DFT results

- InSiS3 [C2/m]: PET-MAD-S 1.6+D3(BJ) (machine-learned potential) Hill-averaged shear modulus GH 16.28 GPa, VRH-averaged elastic modulus E 42.39 GPa, Poisson's ratio from the Hill-averaged bulk and shear moduli 0.302
- Al7NP3As3 [R3m]: PET-OMat-S+D3(BJ) (machine-learned potential) Hill-averaged shear modulus GH 36.11 GPa, VRH-averaged elastic modulus E 94.87 GPa, c11 128.9 GPa, c12 70.48 GPa, c13 46.32 GPa, c33 182.8 GPa